evGW@r2SCAN predicts that wurtzite-derived Mg₂SbN₃ (Cmc2₁) has a calculated lowest direct band-gap energy E_dir of 3.186 eV. MS1 gives rhombohedral Pt₂Pb₅ (R3̄m) a mean atomic volume of 26 Å3/atom. PET-OMat-S (machine-learned potential) predicts that monoclinic ordered ZrSi₁.₂₅Ge₀.₇₅ (Cm) has a mean atomic volume of 17 Å3/atom. HSE06 predicts that trigonal VPt₂Se₅Te (P3m1) (remark: doubtful: it includes the strain energy of another functional's geometry) has a formation enthalpy of -0.5 eV/atom. HSE06+D3 gives monoclinic C₄H₆N₆O₃ (C2/c) a calculated energy band gap of 3.4 eV. DSH predicts that triclinic C₂₃H₁₂F₃NO₆S₄ (P1̄) has a calculated lowest direct band-gap energy E_dir of 2.873 eV. r2SCAN+SOC gives tetragonal CoTe (I4/m) a near-Fermi-level density of states (DOS, window half-width ≈ 0.2 eV) of 0.734 states/eV per atom. r2SCAN predicts that Ag3AlB8 (P6/mmm) (on the lattice of Mg3AlB8) has an average nearest-neighbor distance ⟨dNN⟩ of 1.992 angstrom and a mean distance between the silver site and the 12 closest atoms of 2.524 angstrom. PBEsol predicts that monoclinic ordered K₀.₅Rb₀.₅CdIrCl₆ (C2) has a calculated energy band gap of 2.2 eV. HLE17 gives orthorhombic Mg₂AsN₃ (Cmc2₁) (+3.38% shear strain between [100] and [001]) an energy at which optical absorption first reaches 10 per micrometre of 4.369 eV, a power reflection coefficient at 589 nm of 13.20 %, a n(589 nm) of 2.141, an absorption index k at 589 nm of 0.000, a n(193 nm) of 2.626 and an absorption index k at 193 nm of 0.715. r2SCAN+D3(BJ) gives monoclinic C₇H₆N₂ (P2₁) a calculated lowest direct band-gap energy E_dir of 3.664 eV. r2SCAN predicts that monoclinic ordered Hg₀.₅Zn₀.₅Se₀.₅Te₀.₅ (C2) (P1 order with 50% unlike pairs) has a hole conductivity effective mass (directional harmonic mean) of 0.103 mₑ and an energy difference ΔE with respect to the Cc ordered configuration of 17.13 meV per atom.